formula & symmetry & method & remark & energy relative to the composition-weighted average of YRhZn$_{4}$ and YRhCd$_{4}$ in their F$\bar{4}$3m forms [meV/atom] \\
\hline
YRhZn$_{2}$Cd$_{2}$ & Imm2 & SOGGA & doubtful: the cell and its end members may not have kept one structure & 40.66 \\